Calculated properties

- Sr2MnRh2 (Immm): r²SCAN Mn 3d PDOS per atom integrated over occupied states 5.5, Mn 3d-band center vs. E$_F$ (occupied states) -3.20 eV, Rh 4d PDOS per atom integrated over occupied states 8.8, Rh 4d-band center vs. E$_F$ (occupied states) -1.81 eV
- La$_3$Rh$_3$Si$_2$ (Pnma): r²SCAN Si 3p PDOS per atom integrated over occupied states 2.8, Si 3p-band center vs. E$_F$ (occupied states) -3.03 eV
- Na2Sn(BO3)2 (R-3): r²SCAN Sn 5s PDOS per atom integrated over occupied states 0.6, occupied Sn 5s band center relative to the valence band maximum -7.18 eV, Sn 5p PDOS per atom integrated over occupied states 1.0, occupied Sn 5p band center relative to the valence band maximum -4.68 eV, B 2p PDOS per atom integrated over occupied states 1.0, occupied B 2p band center relative to the valence band maximum -4.16 eV
- BaYCr2O8 (C2): r2SCAN+U Ba 5p PDOS per atom integrated over occupied states 5.9, occupied Ba 5p band center relative to the valence band maximum -12.48 eV, Y 4d PDOS per atom integrated over occupied states 1.1, occupied Y 4d band center relative to the valence band maximum -4.91 eV, Cr 3d PDOS per atom integrated over occupied states 3.9, occupied Cr 3d band center relative to the valence band maximum -5.69 eV
- GeSiON2 (P21): r²SCAN Ge 4s PDOS per atom integrated over occupied states 0.7, occupied Ge 4s band center relative to the valence band maximum -9.70 eV, Ge 4p PDOS per atom integrated over occupied states 1.1, occupied Ge 4p band center relative to the valence band maximum -4.59 eV, Si 3p PDOS per atom integrated over occupied states 1.0, occupied Si 3p band center relative to the valence band maximum -4.66 eV
- ScRuPtIn (F-43m): r²SCAN In 5s PDOS per atom integrated over occupied states 1.1, In 5s-band center vs. E$_F$ (occupied states) -6.90 eV, In 5p PDOS per atom integrated over occupied states 2.3, In 5p-band center vs. E$_F$ (occupied states) -3.79 eV
- LaRh$_2$AsP (P4/nmm): r²SCAN La 5d PDOS per atom integrated over occupied states 2.2, La 4f PDOS per atom integrated over occupied states 0.2, La 4f-band center vs. E$_F$ (occupied states) -2.13 eV, Rh 4d PDOS per atom integrated over occupied states 8.3, Rh 4d-band center vs. E$_F$ (occupied states) -3.07 eV, As 4s PDOS per atom integrated over occupied states 1.5
- Sr$_5$P$_4$ (Cmce): r2SCAN+rVV10 P 3p PDOS per atom integrated over occupied states 4.7, occupied P 3p band center relative to the valence band maximum -1.68 eV
- Mn$_2$Zn$_5$ (C2/c): r²SCAN Mn 3d PDOS per atom integrated over occupied states 5.8, Mn 3d-band center vs. E$_F$ (occupied states) -2.97 eV, Zn 3d PDOS per atom integrated over occupied states 10, Zn 3d-band center vs. E$_F$ (occupied states) -7.76 eV
- Li$_2$MgHg$_3$ (P4/mmm): r²SCAN Hg 5d PDOS per atom integrated over occupied states 10, Hg 5d-band center vs. E$_F$ (occupied states) -7.78 eV
- Sr$_2$PuVO$_6$ (P2$_1$/c): r2SCAN+U O 2p PDOS per atom integrated over occupied states 5.0, occupied O 2p band center relative to the valence band maximum -3.31 eV
- Pd$_2$NiAl (I4/mmm): r²SCAN Pd 4d PDOS per atom integrated over occupied states 9.4, Pd 4d-band center vs. E$_F$ (occupied states) -3.58 eV, Ni 3d PDOS per atom integrated over occupied states 8.9, Ni 3d-band center vs. E$_F$ (occupied states) -1.39 eV, Al 3p PDOS per atom integrated over occupied states 2.2, Al 3p-band center vs. E$_F$ (occupied states) -3.98 eV